[r²SCAN+rVV10] hydrogen-terminated silicon (111) with one Si-H bond per top-layer atom, etch step (*Si)3Si• + HCl(g) → (*Si)3SiCl + H(g) (the dangling bond taking Cl from HCl), cell area 1.15 nm² (remark: this method missed its lab check on barriers; semilocal DFT tends to lower or remove radicals' barriers): activation energy from the adsorbed state = 0.69 eV, ΔE_TS vs. isolated reactants = 0.49 eV, transition-state energy relative to the adsorbed products = 0.23 eV
[RPBE on r²SCAN+rVV10 geometries] one Pd atom on free-standing graphene with a four-atom hole (one C and its three neighbours) whose 6 rim atoms each carry one H (remark: not checked against measurements; leaving the opening costs more): penetration barrier through the sheet from the landing site = 0.46 eV
[ωB97M-V//ωB97X-D3(BJ)] gas-phase dissociation Ni(OH)(Me-amd)⁺ → Ni(Me-amd)⁺ + OH, Me-amd: N,N'-dimethylacetamidinato (remark: not checked against measurements; a ground state's spin is unsure): dissociation energy at 0 K = 2.78 eV
[r²SCAN] amorphous 5:1:3 indium-gallium-zinc oxide, In atom (bonded to 5 O; to 6 O without the defect; 2.47 Å from the defect) at an O vacancy (charge +2; the missing O was bonded to 2 In and 1 Zn; nearest metals Zn at 2.0 Å, In at 2.4 Å, In at 2.5 Å, In at 3.4 Å and In at 3.5 Å) (remark: not checked against measurements; a learned potential made the glass; without the cell's charged background, about 0.2 eV higher per unit of positive charge; with the core hole its sign may differ): ΔE_B(In 1s, initial state) with respect to the pristine-film In average = -0.10 eV, In 1s binding energy shift in the initial-state approximation, relative to the same atom without the defect = 0.31 eV
[r²SCAN] rhodium metal (Rh) (space group Fm-3m, no. 225), free-standing 0.67 nm thick (110) film, slab of 5 atomic layers, ordered N adlayer (9.8 atoms/nm²) on the top surface (remark: this method missed its lab check on elements' work functions; magnetic here, unlike the bulk, perhaps spuriously): WF (avg. of top and bottom faces) = 4.66 eV
[r²SCAN + Landauer transport] O at the Σ13 (431)[-111] symmetric tilt grain boundary in bcc Mo, interstitial, 3.95 solute atoms per nm² (remark: this method missed its lab check on pure metals' clean boundaries; may not be converged): solute-induced increase in specific grain boundary resistance = 0.13 fΩ m², resistance-area product = 0.941 fΩ m², average electron reflection coefficient = 52.7 %, specific Landauer conductance (per unit area) = 0.5598 ×10¹⁵ S/m²
[r²SCAN on r²SCAN+rVV10 geometries] a-Al2O3 with F coverage of 7.2 nm⁻², surface Al atom (bonded to 2 F and 2 O, and to O of the adsorbate; 1.2 Å below the adsorbate-free surface's top heavy atom) beside adsorbed atomic O, 0.90 nm⁻² coverage (remark: one small patch, and a learned potential made the glass; the surface is metastable, as it has a lower form; a bond of the surface opens): ground-state Bader charge of Al = 2.51 e, Bader charge of Al with the core hole (hole charge included) = 3.00 e
[transition-state theory on optB88-vdW//r²SCAN+rVV10 (no better than guessing on published processes)] bare W(110) versus amorphous Si3N4 with 4.3 NH2 and 4.3 NH per nm², initial uptake of tricarbonyl(cycloheptatriene)molybdenum after the inhibitor 3-hexyne (100 Pa; a full layer wherever it stays), precursor at 10 Pa (remark: r2SCAN+rVV10 missed its lab check on sticking probabilities; first steps on ideal surfaces, not a film's selectivity; one patch of a glass that a learned potential made; the limits are for a further step that takes 1 s or no time; the slab has a lower form; this approach missed its lab check on selectivity; uptake on W(110) is rough): lower limit of log_10[R_uptake(W(110))/R_uptake(Si3N4)] at 150 °C = -29.7, lower limit of log_10[R_uptake(W(110))/R_uptake(Si3N4)] at 250 °C = -24.6, lower limit of log_10[R_uptake(W(110))/R_uptake(Si3N4)] at 350 °C = -21.0, upper end of the range of log10(rate on W(110) / rate on Si3N4) for uptake at 150 °C = -7.7, upper end of the range of log10(rate on W(110) / rate on Si3N4) for uptake at 250 °C = -6.8, upper end of the range of log10(rate on W(110) / rate on Si3N4) for uptake at 350 °C = -6.1